SiO2(101) (α-cristobalite, 4.9 single silanols/nm²), reaction Si-O-H* + SiCl4 → Si-O-SiCl3* + HCl (next cycle's ligand exchange; following O-H* + SiCl4 → O-SiCl3* + HCl and then O-SiCl3* + H2O → O-SiCl2(OH)* + HCl and then O-SiCl2(OH)* + H2O → O-SiCl(OH)2* + HCl and then O-SiCl(OH)2* + H2O → O-Si(OH)3* + HCl; the grafted Si is bonded to one O of the surface), 1.63 nm² cell
functional: HSE06-D3(BJ)//r2SCAN+rVV10
calculated energy gap of the unreacted thin slab including surface states: 7.65 eV
vacuum-aligned highest occupied eigenvalue of the initial slab: -8.90 eV
vacuum-aligned lowest empty level of the slab before the surface reaction: -1.25 eV
calculated band gap Eg of the thin slab with surface states at the transition-state geometry: 6.27 eV
calculated HOMO–LUMO gap of the thin slab after reaction (including surface states, any gaseous by-product removed): 7.57 eV
highest occupied level of the slab relative to the vacuum level after the reaction and removal of any gaseous product: -9.20 eV